We ran harmonic transition-state theory on RPBE//rev-vdW-DF2 on the reaction TiF2* + H* → TiF* + HF* on Al-terminated Al3Ti(110) (remark: the saddle is only one stage's, and another may be higher; DFT didn't follow the whole path) and found that its log10 of the forward rate constant in s⁻¹ (200 °C, per site at unit coverages) is -5.8, its log10 of the forward rate constant in s⁻¹ (300 °C, per site at unit coverages) is -2.2, its log10 of the forward rate constant in s⁻¹ (400 °C, per site at unit coverages) is 0.3 and its log10 of the backward rate constant in s⁻¹ (300 °C, per site at unit coverages) is 8.6. We ran RPBE//rev-vdW-DF2 on the reaction Co(acac)* + O* → Co(CH3C(O)CHC(CH2)O)* + OH* on Co(0001) (acac: acetylacetonate) (remark: the barrier may be too low, as DFT didn't follow the whole path) and found that its activation barrier from the separately adsorbed reactants is 0.95 eV. We ran DFT (r2SCAN) on C incorporated on the Si sublattice adjacent to Hf incorporated on the Si sublattice in low quartz (silicon(IV) oxide) (charge 0, C1 symmetry) (remark: the structure may be metastable in r2SCAN) and found that its mean distance from C to 3 O neighbours (for the defect's C) is 1.381 Å and its net spin moment is 0 μB. We ran rev-vdW-DF2 on a single MoS2 sheet on a polar monolayer Al2Se3 substrate of the α-In2Se3 structure type (2×2 on √3×√3 cells, rotated by 30°, the polar layer strained to fit, the polar layer's dipole away from MoS2, which lies on its sixfold side) (remark: not checked against measurements) and found that its valence band maximum relative to the vacuum above is -6.163 eV and its conduction band minimum relative to the vacuum above is -5.017 eV. When MoO2F2 adsorbed on Mo(110) precovered with 23.2 B per nm² (1.12 nm² cell) is calculated with rev-vdW-DF2, the net Bader charge on the adsorbate is -0.07 e, the work function change on adsorption is 0.18 eV and the highest harmonic wavenumber of the adsorbate is 1003 cm-1. When La incorporated on the Hf sublattice adjacent to an O vacancy in baddeleyite-type hafnium(IV) oxide (charge +2, spin 1/2, on the O site with 3 Hf at a mean 2.08 Å, about C1 symmetry, nucleus: O with 3 Hf at 2.13 to 2.59 Å and 1 O at 2.39 Å, with the most spin) is calculated with hybrid DFT (HSE06), the principal ¹⁷O hyperfine value (smallest in size) is 58.5 MHz, the principal ¹⁷O hyperfine value (middle in size) is 61.3 MHz, the principal ¹⁷O hyperfine value (largest in size) is -270 MHz and the core-polarization part of the isotropic ¹⁷O hyperfine coupling is 95.1 MHz. When SiH2Cl2* dissociation to SiH2Cl* + Cl* on the Ti5Si3(0001) surface exposing both Si and Ti is calculated with r2SCAN+rVV10//rev-vdW-DF2 (remark: not checked against measurements; run without spin, with rev-vdW-DF2's change with spin added; the program warned about an electronic state), the reaction energy (each species adsorbed separately) is -1.73 eV. We ran r2SCAN+rVV10//rev-vdW-DF2 on the surface reaction CH3N(C)CH2CH2N(CH)CH3_ads → CH3N(C)CH2CH2NCH3_ads + CH_ads at the Al/Ni-terminated (110) surface of NiAl (remark: not checked against measurements) and found that its reaction energy (each species adsorbed separately) is -0.14 eV. When an In atom (neighbours O at 2.00, 2.06, 2.14, 2.16 and 2.40 Å; nearest metal In at 3.04 Å; 2.34 Å from the defect) at an O vacancy (charge +2; the missing O was bonded to 1 In, 1 Ga and 2 Zn; nearest metals In at 2.3 Å, Zn at 2.4 Å, Zn at 2.5 Å, Ga at 3.1 Å and Zn at 3.2 Å) in a-InGaZnO (In:Ga:Zn = 4:1:1) is calculated with DFT (r2SCAN) (remark: not checked against measurements; a learned potential made the glass; includes a lasting rearrangement of the glass; without the cell's charged background, about 0.2 eV higher per unit of positive charge; with the core hole its sign may differ), the initial-state In 1s binding-energy shift (relative to its element's mean in the defect-free film) is 0.25 eV and the initial-state In 1s binding-energy shift (relative to the same atom without the defect) is 0.65 eV. We ran HSE06 on r2SCAN geometries on an O atom (neighbours Zn at 2.10 Å (which has 4 O), In at 2.10 Å (5 O), In at 2.15 Å (5 O); 3.13 Å from the defect) at an O vacancy (charge +1; the missing O was bonded to 4 In; nearest metals In at 1.7 Å, In at 2.4 Å, In at 2.5 Å, In at 2.8 Å and Zn at 3.6 Å) in amorphous In-Zn oxide (In:Zn = 2:1) (remark: a learned potential made the glass; it may ionize in a larger cell; this form is never the stable one in HSE06) and found that its net s spin on the atom (in its PAW sphere) is 0.007 electrons and its net p spin on the atom (in its PAW sphere) is 0.058 electrons. We ran rev-vdW-DF2 on Al(CH3)(ads) → Al(ads) + CH3(ads) on Ru(10-11) (remark: this method missed its lab check) and found that its activation barrier from the adsorbed reactant is 0.60 eV. We ran DFT (PBEsol) on substitutional Sb on Si sites at the (103)[010] symmetric tilt grain boundary of C11b-WSi2 (one solute atom per 1.00 nm²) (remark: not checked against measurements) and found that its Rice-Wang change in the work of separation per solute atom (negative if embrittling) (solute left where the cleavage finds it) is -2.12 eV.